First-principles data

Within r2SCAN, SrNb2C2 (space group P2/m) (-1% biaxial strain in the (001) plane) is found to have a distance from Sr to its farthest first-shell neighbor of 3.747 Å and a strain component in the direction normal to (001) of 0.620 %.

Within r2SCAN, orthorhombic ordered Sr0.5Ca1.5ZnN2 (space group Amm2) (+0.75% (001) biaxial strain) is found to have a distance from Sr to its farthest first-shell neighbor of 2.614 Å and a strain component in the direction normal to (001) of -0.299 %.

Ba2SrTi3O9 (space group Pm) (-0.8% biaxial strain in the (001) plane) was studied in PBE, where its distance from Sr to its farthest first-shell neighbor equals 3.035 Å and its strain component in the direction normal to (001) equals 1.410 %.

orthorhombic SrI2 (strontium diiodide) (space group Pnma) (under uniaxial strain of +0.75% in the [100] direction) was studied in PBE, where its distance from Sr to its farthest first-shell neighbor equals 3.534 Å and its average strain perpendicular to the loading direction equals -0.204 %.

Within PBEsol, orthorhombic Sr2CuO3 (distrontium copper trioxide) (space group Immm) (+0.5% (001) biaxial strain) is found to have a distance from Sr to its farthest first-shell neighbor of 2.639 Å and a strain component in the direction normal to (001) of -0.303 %.

Within PBE, SrTiO3 (space group Amm2) is found to have a distance from Sr to its farthest first-shell neighbor of 2.928 Å.

Within r2SCAN, monoclinic SrZn2N2 (space group P2/m) (under uniaxial strain of +0.8% in the [100] direction) is found to have a distance from Sr to its farthest first-shell neighbor of 3.439 Å and an average strain perpendicular to the loading direction of -0.222 %.

orthorhombic BaSrCoNiO5 (space group Pmmm) was studied in PBE, where its distance from Sr to its farthest first-shell neighbor equals 2.789 Å.

Within PBE, monoclinic Sr3CdFe2O6 (space group C2/m) (+1.6% (100) biaxial strain) is found to have a distance from Sr to its farthest first-shell neighbor of 2.791 Å and a strain component in the direction normal to (100) of -1.239 %.

orthorhombic SrMgH4 (space group Cmc21) (at 4 GPa) was studied in PBE, where its distance from Sr to its farthest first-shell neighbor equals 2.677 Å and its relative change in volume ΔV/V_0 equals -8.986 %.

BaSrZr2O6 (space group Pmm2) was studied in PBEsol, where its distance from Sr to its farthest first-shell neighbor equals 3.172 Å.

Within PBEsol, orthorhombic ordered SrHf0.5Ti0.5O3 (space group Amm2) (-0.8% (010) biaxial strain) is found to have a distance from Sr to its farthest first-shell neighbor of 3.058 Å and a strain component in the direction normal to (010) of 0.532 %.

orthorhombic SrFePt (space group Imma) (under uniaxial strain of +2.4% in the [100] direction) was studied in PBEsol, where its distance from Sr to its farthest first-shell neighbor equals 3.402 Å and its average strain perpendicular to the loading direction equals -0.776 %.

Within PBE, CrB-type strontium monosilicide (+2.4% (100) biaxial strain) is found to have a distance from Sr to its farthest first-shell neighbor of 4.144 Å and a strain component in the direction normal to (100) of -1.443 %.

Within PBE, SrPbZr2O6 (space group Pmm2) (at 7.5 GPa) is found to have a distance from Sr to its farthest first-shell neighbor of 2.801 Å and a relative change in volume ΔV/V_0 of -5.174 %.

Within PBEsol, orthorhombic Sr2Cu3O5 (space group Immm) is found to have a distance from Sr to its farthest first-shell neighbor of 2.706 Å.